Si(100)-(2×1), with one H on each dimer atom, band of the antisymmetric deformation of CH3 bonded to N (8 modes per cell) at the reacting site after the step Si-H* + HfCp(NMe2)3 → Si-Hf(C5H5)(NMe2)2* + HNMe2, 1.2 nm² cell / r2SCAN+rVV10 (remark: the product may have lower forms) / lowest harmonic frequency in the band 1432 cm-1 / harmonic frequency ω of the band's highest-frequency mode 1501 cm-1 / harmonic vibrational wavenumber for light polarised along the surface normal 1483 cm-1 / infrared absorption wavenumber (harmonic approx., in-plane field) 1472 cm-1
amorphous SiO2 with 4.1 OH per nm², band of the O-H stretch of OH bonded to Si (2 modes per cell) at the reacting site before the step O-H* + Si(nPr)(OMe)3 → O-Si(nPr)(OMe)2* + MeOH, 1.5 nm² cell / r2SCAN+rVV10 (remark: such values missed their lab check in r2SCAN+rVV10; one small patch, and a learned potential made the glass) / lowest harmonic frequency in the band 3831 cm-1 / harmonic frequency ω of the band's highest-frequency mode 3861 cm-1 / harmonic vibrational wavenumber for light polarised along the surface normal 3859 cm-1 / infrared absorption wavenumber (harmonic approx., in-plane field) 3835 cm-1